Calculated properties

PBEsol on r²SCAN+rVV10 geometries run on isolated slab with 12 metal-atom layers built from bulk ferroelectric Pca21 Hf0.5Zr0.5O2 in the (011) orientation, polar axis along c, alternating Hf and Zr planes, 1 OH⁻ adsorbed on the positive surface and 1 H⁺ on the negative surface per 37 Å² cell (remark: not checked against measurements; sensitive to the arrangement of H) finished: vacuum level difference between the polar faces (positive minus negative) = 1.22 eV